Computed values

When a neutral vacancy on the tin sublattice in ZnSnBi₂ (R3m) (28-atom cell, from the pure elements) is calculated with DFT (PBE), the defect formation energy is 1.31 eV.

When a neutral H interstitial in NaYbS2 (R-3m) (28-atom cell) is calculated with DFT (r2SCAN) (remark: 4f levels left out; 4f moments left out), the net spin moment of the cell is 1 μB and the largest spin moment on one atom is 0.208 μB.

We ran r2SCAN+rVV10 on a neutral Mo-on-Mg antisite in MgMo4Al (C2/m) (36-atom cell, from the pure elements) (remark: doubtful: it includes the strain energy of another functional's geometry) and found that its defect formation energy is -0.77 eV.

When PtCuSn₂ (010) (Pnnm) (10.5 Å film) is calculated with DFT (PBEsol), the surface energy is 1.06 J/m².

When a neutral Cd vacancy in wurtzite CdS (P63mc) (36-atom cell) is calculated with DFT (LDA) (remark: doubtful: the moment doesn't fit the electron count, so bands are partly filled on this k-mesh), the net spin moment of the cell is 1.238 μB and the largest spin moment on one atom is 0.255 μB.

We ran BLYP on half-Heusler ScPdSb (110) (11.1 Å film) and found that its work function is 3.59 eV.

When ZrTaSi₄ (110) (F222) (4.3 Å film) is calculated with DFT (PBEsol), the density of states within about 0.2 eV of the Fermi level is 0.639 states/eV per atom.

We ran DFT (r2SCAN) on BeCd₄Se₂Te₃ (010) (Cm) (8.6 Å film) and found that its ionization potential is 5.78 eV.

We ran DFT (LDA) on a sheet of CoCrS₂Br₂ (Pmm2) (1 layer) and found that its largest spin moment on one atom is 2.700 μB.

When a sheet of MoO3-II (P21/m) (3 layers) is calculated with r2SCAN+rVV10, the electron affinity is 6.86 eV. As measured, MoO3 (Pnma) has an electron affinity of 6.4 eV.

We ran DFT (PBEsol) on GaAl2As3 (Imm2) and found that its lattice constant a is 4.013 Å, its lattice constant b is 12.04 Å and its lattice constant c is 5.674 Å.

We ran DFT (LDA) on a sheet of rhombohedral chromium(III) chloride (1 layer) and found that its ionization potential is 6.65 eV.